{"formula": "the gas-phase reaction MoO2Br2 + Si(NH2)3 → MoOBr2 + Si(O)(NH2)3", "case": "second reactant: a molecular model of a K centre, which is a threefold Si with an unpaired electron; surface modeled: silicon nitride", "xc": "ωB97X-D3(BJ)", "Hirshfeld charge on the Mo in the first product [e]": 0.67, "Si-O distance (new bond in the second product) [Å]": 1.67, "Si-O Mayer bond order (new bond in the second product)": 1.16, "Hirshfeld charge on the Si in the second product [e]": 0.47}